Task: estimate the r2SCAN meta-GGA result for a (010)-oriented monoclinic Fe₄GaZn surface [C2/m, No. 12] (slab thickness = 4.0 Å).
Answer: DOS near E_F (about ±0.2 eV) 0.586 states/eV per atom, spin polarization ratio near the Fermi energy -42.92 % and largest local spin magnetic moment μ_spin 2.936 μB

Task: estimate the r2SCAN meta-GGA result for a neutral vacant Zr site (VZr) in tetragonal MnPt₂Zr [P4/mmm, No. 123] (supercell size: 32 atoms).
Answer: average outward displacement of the defect's nearest neighbors -0.068 Å and largest displacement magnitude among host-lattice atoms 0.208 Å

Q: What does DFT-LDA give for a vanadium-on-Zr substitution (site 1 of 2) in tetragonal AlInZr₂ [I-4m2, No. 119] (1 out of 18) (remark: doubtful: it includes the strain energy of another functional's geometry)?
A: The energy of substitution is 1.3 eV.

Q: What does GGA-PBEsol give for tetragonal La₄PSSe₂ [I4/mmm, No. 139]?
A: The DOS near E_F (about ±0.4 eV) is 0.497 states/eV per atom, the modulus of rigidity (Hill average) is 42.43 GPa, the VRH-averaged elastic modulus E is 108.4 GPa, the C11 is 201.6 GPa, the C12 is 21.39 GPa and the C13 is 21.47 GPa.

Q: What does r2SCAN meta-GGA give for a (010)-oriented orthorhombic Nb₃Pd surface [Cmmm, No. 65] (slab thickness = 6.6 Å)?
A: The E_vac − E_F is 4.4 eV.

Q: What does HSE06 hybrid DFT give for a Fe-on-Ag substitution (FeAg) in rhombohedral AgCNO [R-3, No. 148] (1 out of 6)?
A: The cell parameter a is 16.62 Å, the c lattice constant is 5.632 Å, the average bond length at the dopant site (2 nearest neighbors) is 2.006 Å and the volume change per atom is -3.058 %.

Task: estimate the HSEsol result for a neutral vacant Ru site (VRu) (next to 6 Al, 6 Ru and 2 Ta) in triclinic Al₄Ru₅Ta [P-1, No. 2] (supercell size: 30 atoms).
Answer: DOS near E_F (about ±0.4 eV) 0.325 states/eV per atom

Task: estimate the r2SCAN meta-GGA result for the (010) surface of Y2PdGa2 [C2/m] (4.3 Å film).
Answer: DOS near E_F (about ±0.2 eV) 0.817 states/eV per atom

Q: What does GGA-PBEsol give for a Te-on-Br substitution (TeBr) in tetragonal Br₄Rb₂Se [I4/mmm, No. 139] (1 out of 16)?
A: The cell spin magnetic moment is 1 μB and the largest local spin magnetic moment μ_spin is 0.262 μB.

Task: estimate the r2SCAN meta-GGA result for a neutral Cu interstitial (Cuᵢ) in rhombohedral Cs₂Cu₃F₁₂Hf [R-3m, No. 166] (36-atom host supercell, chemical potentials taken from the elemental phases) (remark: not the ground state; doubtful).
Answer: defect formation enthalpy ΔH_f 1.6 eV

Task: estimate the GGA-PBEsol result for the (101) surface of Ti5GaSb2 [I4/mcm] (9.2 Å film).
Answer: E_vac − E_F 3.9 eV

Q: What does vdW-DF3-opt2 give for Sc substituting for Zr (site 1 of 2) in HfZrSe2Te2 [P3m1] (1 in 6)?
A: The DOS near E_F (about ±0.4 eV) is 0.241 states/eV per atom.

Task: estimate the PBEsol+DMFT result for monoclinic PdPtS₄ [C2/m, No. 12].
Answer: calculated band gap 0.6 eV

Task: estimate the MS1 result for a neutral N vacancy (next to 3 Mo and 3 Nb) in ZrNb2MoN4 [P3m1] (32-atom cell).
Answer: DOS near E_F (about ±0.4 eV) 0.408 states/eV per atom

Q: What does GGA-PBEsol give for a Sn-on-Si substitution (SnSi) (6-fold site) in monoclinic Ge₂HfN₈Si₃ [C2/m, No. 12] (1 out of 6)?
A: The energy of substitution is 3.1 eV.

Task: estimate the r2SCAN meta-GGA result for cubic LiPbRhZr [F-43m, No. 216].
Answer: mean atomic volume 17 Å^3/atom

Q: What does DFT-LDA give for a neutral vacant Zn site (VZn) (site 2 of 3) in monoclinic CdHg₂Te₆Zn₃ [Cm, No. 8] (supercell size: 36 atoms)?
A: The calculated width of the largest electronic gap close to E_F is 0.430 eV and the calculated energy separation between the highest filled and lowest empty states is 0.000 eV.

Task: estimate the HSE12 result for the (010) surface of AgZnGaTe3 [Cm] (8.7 Å film).
Answer: calculated smallest direct gap 2.441 eV

Task: estimate the GGA-PBEsol result for a (100)-oriented orthorhombic MgNiO₃ surface [Pnma, No. 62] (slab thickness = 7.7 Å).
Answer: DOS near E_F (about ±0.2 eV) 0.528 states/eV per atom

Q: What does vdW-DF2 give for Fe substituting for Ru in Ca2RuNiGe2 [P-4m2] (1 in 4) (remark: doubtful: it includes the strain energy of another functional's geometry)?
A: The energy of substitution is 0.4 eV.

Q: What does SOGGA give for Cd substituting for Mg in MgNbGa2 [P4/mmm] (1 in 8)?
A: The DOS near E_F (about ±0.4 eV) is 0.569 states/eV per atom.

Task: estimate the HSE06 hybrid DFT result for a (11-20)-oriented trigonal NiSb₂Sn surface [P3m1, No. 156] (slab thickness = 4.1 Å) (remark: doubtful: it includes the strain energy of another functional's geometry).
Answer: surface energy 0.4 J/m^2

Task: estimate the GGA-PBEsol result for a Cs-on-Ba substitution (CsBa) (site 1 of 3) in monoclinic Ba₆Ga₂O [P2₁/c, No. 14] (1 out of 24).
Answer: energy of substitution 0.9 eV

Q: What does HSE06 hybrid DFT give for a (100)-oriented tetragonal PtRh₂Ru surface [I4/mmm, No. 139] (slab thickness = 5.7 Å)?
A: The calculated band gap is 0.0 eV.